First-principles data

Crystal, Symmetry, Case, Theory, ΔV_rel(N_i) [Å3], M_tot(host cell + one N atom) − M_tot(host cell) [Bohr magnetons]
SrAl3, P63/mmc, interstitial N, DFT-r2SCAN, 1.7, 0.00